We ran optPBE-vdW on SiCl3 (space group R-3, no. 148) (under 2 GPa) and found that its theoretical direct band gap is 5.086 eV. We ran r2SCAN+rVV10 on AgCuAl2O4 (space group P-6m2, no. 187) (biaxially strained by +1% in the (0001) plane, cell otherwise fixed) and found that its theoretical direct band gap is 2.257 eV.